{"formula": "Pd4Pt(110) surface", "sg": "I4/m", "case": "13.0 Å thin film", "xc": "EAM (force field)", "surface energy γ [J m-2]": 1.88}
{"formula": "ZrTiGe", "sg": "I4/mmm", "case": "(001) surface, 7.4 Å film", "xc": "PBEsol", "surface energy γ [J m-2]": 1.85}
{"formula": "Au2BaMg(10-10) surface", "sg": "R-3m", "case": "8.1 Å thin film", "xc": "r²SCAN", "surface energy γ [J m-2]": 0.79}
{"formula": "AsCa2H(100) surface", "sg": "P4/nmm", "case": "10.9 Å thin film", "xc": "SevenNet-l3i5 (machine-learned potential)", "surface energy γ [J m-2]": 0.46}
{"formula": "ScCuSe2", "sg": "P3m1", "case": "(11-20) surface, 7.8 Å film", "xc": "HISS", "remark": "doubtful: it includes the strain energy of another functional's geometry", "surface energy γ [J m-2]": 0.55}
{"formula": "Al2O6PbZr(10-10) surface", "sg": "P-3m1", "case": "11.9 Å thin film", "xc": "PBEsol", "surface energy γ [J m-2]": -0.19}
{"formula": "ReB2-type B2Ru(10-10) surface", "sg": "P6_3/mmc", "case": "5.0 Å thin film", "xc": "PBEsol", "surface energy γ [J m-2]": 2.58}
{"formula": "N2OSnTi4(11-20) surface", "sg": "P-6m2", "case": "6.1 Å thin film", "xc": "r²SCAN", "surface energy γ [J m-2]": 1.91}
{"formula": "Co2PtNi4", "sg": "Imm2", "case": "(010) surface, 5.2 Å film", "xc": "AM05", "remark": "doubtful: it includes the strain energy of another functional's geometry", "surface energy γ [J m-2]": 2.89}
{"formula": "BaCo2Si2(100) surface", "sg": "I4/mmm", "case": "7.8 Å thin film", "xc": "LDA", "remark": "doubtful: it includes the strain energy of another functional's geometry", "surface energy γ [J m-2]": 1.38}
{"formula": "Ta3W4Mo2", "sg": "P-3m1", "case": "(0001) surface, 16.5 Å film", "xc": "MACE-MPA-0 (machine-learned potential)", "surface energy γ [J m-2]": 3.54}
{"formula": "GaO(010) surface", "sg": "Immm", "case": "4.0 Å thin film", "xc": "HSE06", "surface energy γ [J m-2]": 0.40}
{"formula": "C4Mo2TiZr(010) surface", "sg": "C2/m", "case": "7.7 Å thin film", "xc": "HISS", "remark": "doubtful: it includes the strain energy of another functional's geometry", "surface energy γ [J m-2]": 3.29}
{"formula": "Ir2Ni(110) surface", "sg": "I4/mmm", "case": "9.5 Å thin film", "xc": "vdW-DF-cx", "surface energy γ [J m-2]": 3.47}
{"formula": "As2La3P(001) surface", "sg": "Immm", "case": "6.4 Å thin film", "xc": "BEEF-vdW", "surface energy γ [J m-2]": 1.19}
{"formula": "Au2BaInZn(100) surface", "sg": "I-4m2", "case": "9.0 Å thin film", "xc": "r²SCAN", "surface energy γ [J m-2]": 0.73}
{"formula": "Nb2Ta6Ti(11-20) surface", "sg": "P-3m1", "case": "9.2 Å thin film", "xc": "MACE-MPA-0 (machine-learned potential)", "surface energy γ [J m-2]": 2.07}
{"formula": "Ag3SiTe4", "sg": "Pmn21", "case": "(010) surface, 7.6 Å film", "xc": "LDA", "remark": "doubtful: it includes the strain energy of another functional's geometry", "surface energy γ [J m-2]": 0.27}
{"formula": "Br4Cl2ReTl2(110) surface", "sg": "C2/m", "case": "17.2 Å thin film", "xc": "HSE06", "remark": "not the ground state", "surface energy γ [J m-2]": 0.03}
{"formula": "MgPd6Zn5(010) surface", "sg": "Cmmm", "case": "12.3 Å thin film", "xc": "HSE06", "remark": "doubtful: it includes the strain energy of another functional's geometry", "surface energy γ [J m-2]": 1.37}
{"formula": "NiTi3(001) surface", "sg": "Cmcm", "case": "6.1 Å thin film", "xc": "HSE06", "remark": "doubtful: it includes the strain energy of another functional's geometry", "surface energy γ [J m-2]": 2.25}
{"formula": "Ca6Sn2O", "sg": "P-3m1", "case": "(10-11) surface, 12.3 Å film", "xc": "r²SCAN", "surface energy γ [J m-2]": 0.80}
{"formula": "Ba2BiFeO6(110) surface", "sg": "Fm-3m", "case": "11.7 Å thin film", "xc": "r²SCAN", "remark": "not the ground state", "surface energy γ [J m-2]": 0.80}
{"formula": "TaWSi4", "sg": "P4/mmm", "case": "(101) surface, 12.0 Å film", "xc": "PET-OMat-S (machine-learned potential)", "surface energy γ [J m-2]": 2.01}